Calculated properties

1. ordered SnS1.75Se0.25 (space group P1, triclinic), point defect Se_{Sn} (q = 0) (site 4 of 4), 24-atom host supercell, chemical potentials taken from the elemental phases: SevenNet-l3i5+D3(BJ) (machine-learned potential) formation energy 2.46 eV
2. Al2CS (space group Cm, monoclinic), point defect V_{Al} (q = 0) (4-fold site), 32-atom supercell, -1.6% in-plane biaxial strain, (11-20)-oriented in the ordered crystal's frame, pure-element reservoirs: DFT-LDA (remark: doubtful: it includes the strain energy of another functional's geometry) formation energy 4.18 eV